First-principles data

| crystal | space group | method | remark | result |
|---|---|---|---|---|
| AsN3Sc4 | Pm-3m | DFT (LDA) | doubtful: it includes the strain energy of another functional's geometry | mixing enthalpy with respect to Fm-3m ScN and Fm-3m ScAs 498.9 meV per atom |
| BaCuSr | I4mm | DFT-PBEsol | - | K0 19 GPa |